initially bare rutile GeO2(110), after adsorbing 3.7 HF per nm², 1.07 nm² cell by r2SCAN+rVV10 (remark: from a provisional projection; sensitive to the slab's thickness) -> mean H-O ICOHP (added H bonded to 1 O) -9.09 eV, mean H-O bond order ICOBI (added H bonded to 1 O) 0.74